We ran PBEsol on BeZn5S4Te2 (Cm) (remark: doubtful) and found that its relative permittivity ε_r (electronic contribution, averaged over directions) is 7.092 and its polarization-averaged long-wavelength refractive index is 2.663.
We ran LDA on RbIF6 (R-3m) and found that its relative permittivity ε_r (electronic contribution, averaged over directions) is 2.368, its polarization-averaged long-wavelength refractive index is 1.539 and its optical birefringence (extraordinary minus ordinary) is 0.034.